formula, symmetry, system, method, result, lab value
Cd₄Te₃Se, #121, -, r2SCAN+rVV10, magnetization M 0.00 μB/atom, -
Bi₁₅Mg₃₂NbO₇₂, #143, -, HSE06, computed energy gap 2.92 eV, -
Sc₅SiTe₅, #12, -, r2SCAN+rVV10, bulk modulus K 60 GPa, -
Y₂MnCo₂, #71, -, r2SCAN, computed energy gap 0.00 eV, -
Zn₂In₂O₅, #160, V_Zn× center, r2SCAN, M_tot(with vacancy) − M_tot(pristine) 0.00 Bohr magnetons, -
perovskite samarium scandium oxide, -, -, r2SCAN, ε_∞ (r2SCAN) 4.47, -
LaNi₂AsN, #63, -, r2SCAN, surface energy of the most stable facet and termination in the N-rich limit 0.94 J/m², -
CaLaCrVO₆, #7, -, r2SCAN, E_f -3.09 eV/atom, -
Zn16MnHf15O48, R3, -, r2SCAN, G 78 GPa; E 206 GPa, -
Nb2Au3, I4/mmm, -, r2SCAN+rVV10, G 62 GPa; E 167 GPa, -
Ti₂Ge, #139, "(001) slab, slab: large", "BEEF-vdW, on RPBE's structures", adsorption energy ΔE_Cl calculated with the BEEF-vdW functional -2.01 eV; BEEF-vdW-computed energy of adsorption for OH -1.46 eV; BEEF-vdW adsorption energy difference E_ads(Cl) − E_ads(OH) -0.55 eV, -
B1 strontium monoxide, -, -, r2SCAN, G 60 GPa; E 148 GPa, "shear modulus = 58.72 GPa (rock salt, single crystal, 300 K, Hill average from single-crystal constants, ultrasonic pulse), Young's modulus = 146.9 GPa (240 K, Hill average of single-crystal elastic constants)"
Er₂Zr₃Sn₄, #193, (101̄1) slab, r2SCAN, work function φ 3.73 eV, -
β-SnS, Cmcm, (111) surface, r2SCAN+rVV10, surface energy 0.33 J/m², -
cubic perovskite BaMoO₃, #221, (211) slab, r2SCAN+rVV10, surface energy 1.65 J/m², -
Tb₂Ni₂Sn, #127, -, r2SCAN+rVV10, mean atomic volume 19.4 Å³/atom, -
wurtzite-derived Zn₃WN₄, -, (010) slab, r2SCAN+rVV10, E_vac − E_CBM (semilocal DFT) 2.79 eV; IE (semilocal DFT) 5.76 eV, -
LiGa, #227, (110) slab, r2SCAN, work function φ 3.95 eV, -
Th₃Rh₇Be₂, #65, -, r2SCAN, bulk modulus K 157 GPa, -
γ-nickel, -, -, r2SCAN+rVV10, magnetization M 0.74 μB/atom, saturation moment per atom = 0.62 μB (fcc)
ScCoSn, #62, (101) slab, r2SCAN, surface energy 1.16 J/m², -
La₇Cu₁₆ZnO₃₂, #1, (010) slab, r2SCAN, surface energy 1.16 J/m², -
Bi₂GeTe₄, #166, In_Ge center, the study of a defect in HSE06 (with r2SCAN+rVV10's lattice and size correction), "donor ionisation energy E_C − E_D calculated with HSE06 0.44 eV; acceptor transition level of the defect above the valence band maximum (HSE06) 0.56 eV; distance of the deepest charge transition level from the closer band edge, calculated with HSE06 0.44 eV", -
Ni₂VO₂(BO₃), #18, -, r2SCAN+U, E_f -2.01 eV/atom, -